- EtNH2 adsorbed on bare TiN(100), not dissociated, surface concentration 0.86E14 cm-2: r2SCAN+rVV10 net Bader charge on the adsorbate 0.02 e, work function change on adsorption -0.59 eV
- phenylamine adsorbed on an unpassivated ruthenium (0001) surface, not dissociated, surface concentration 0.99E14 cm-2: r2SCAN+rVV10 net Bader charge on the adsorbate -0.29 e, work function change on adsorption -1.56 eV
- BBr on Mo(321): rev-vdW-DF2 (remark: some starts fell apart, so it may be short-lived) net Bader charge on the adsorbate -0.85 e, work function change on adsorption (one adsorbate per 1.11 nm²) -0.01 eV, highest harmonic wavenumber of the adsorbate 556 cm-1
- CH3CH2CH2CH on Rh(211): rev-vdW-DF2 net Bader charge on the adsorbate -0.16 e, work function change on adsorption (one adsorbate per 1.07 nm²) -0.34 eV, highest harmonic wavenumber of the adsorbate 3005 cm-1
- MoF6 adsorbed on bare Ir(111), coverage 0.98 per nm², intact: r2SCAN+rVV10 (remark: partly dissociated, with a bond stretched by over 18%) net Bader charge on the adsorbate -0.92 e, work function change on adsorption 0.97 eV